Simulation summary

gaseous NH3 (name: ammonia) was studied in binary-encounter-Bethe (BEB) theory on G0W0 levels//ωB97X-D3(BJ) (remark: not checked against measurements), where its total electron-impact ionization cross section Q_ion(12 eV) equals 0.103 Å², its total electron-impact ionization cross section Q_ion(15 eV) equals 0.378 Å², its total electron-impact ionization cross section Q_ion(20 eV) equals 0.989 Å², its total electron-impact ionization cross section Q_ion(30 eV) equals 2.01 Å², its total electron-impact ionization cross section Q_ion(50 eV) equals 2.94 Å² and its total electron-impact ionization cross section Q_ion(70 eV) equals 3.18 Å².